Compound	Space group	Theory	Magnetic moment per atom [μ_B/atom]	observed
AgCoS2	R-3m	PBEsol	0.00	-
LuZrPt2Pb	P4_2/mnm, tetragonal	r2SCAN	0.00	-
Hf2MoGe2	P4/mbm, tetragonal	r2SCAN	0.00	-
BaFe2HgAs2	P4mm, tetragonal	r2SCAN	0.00	-
Au3TaS4	P-43m, cubic	r2SCAN	0.00	-
EuAu4Cd2	I4/mmm, tetragonal	r2SCAN	1.01	-
ZnCo(SeO3)2	P2_1, monoclinic	r²SCAN+U	0.00	-
FeO (iron(II) oxide)	R-3m, rhombohedral	r²SCAN+U	0.28	-
Na2LiAlAs2	Ibam, orthorhombic	r²SCAN+rVV10	0.00	-
MoSiO5	Cc, monoclinic	r2SCAN	0.00	-
ZnBePN3	Cc, monoclinic	r2SCAN	0.00	-
zincblende chromium monotelluride	-	r2SCAN	2.00	CrTe (P63/mmc): saturation moment per atom = 1.25 μB (0 K)